Calculated properties

| crystal | symmetry | case | theory | remark | result |
|---|---|---|---|---|---|
| magnesium orthotellurate | R3, No. 146 | - | DFT (r2SCAN) | signs depend on the cell's orientation | piezoelectric tensor component e11 0.20 C/m²; piezoelectric tensor component e14 -0.06 C/m²; piezoelectric tensor component e15 0.19 C/m²; piezoelectric tensor component e22 0.09 C/m²; piezoelectric tensor component e31 -0.02 C/m²; piezoelectric tensor component e33 0.46 C/m² |
| Y3ScS6 | P21/m, No. 11 | - | HSE06 + spin-orbit coupling | - | undoped Seebeck coefficient at 900 K in the density-of-states scattering model -220 μV/K |
| thallium bismuth selenide | R-3m, No. 166 | - | hybrid DFT (HSE06) | - | electronic dielectric constant 16.0; refractive index n 4.00; refractive index anisotropy (Δn) 0.129; reflectivity below the band gap 0.360; optical polarizability 23.5 Å³ per formula unit |
| BaTe | Pm-3m | electrons | r2SCAN + spin-orbit coupling | The undoped crystal's own electrons and holes change the coefficient by 10 μV/K or more up to 10¹⁸ per cm³ at 900 K, and the second set's often at heavier doping and lower temperature too. Those values hang on the gap, and on giving electrons and holes the same relaxation time. r2SCAN usually makes a gap too narrow. HSE06 gives these bands a gap of 1.42 eV | 300 K Seebeck coefficient when doped to 1e+18 carriers per cubic centimeter -453 μV/K; 300 K Seebeck coefficient when doped to 1e+19 carriers per cubic centimeter -259 μV/K; 300 K Seebeck coefficient when doped to 1e+20 carriers per cubic centimeter -97 μV/K; 300 K Seebeck coefficient when doped to 1e+21 carriers per cubic centimeter -36 μV/K |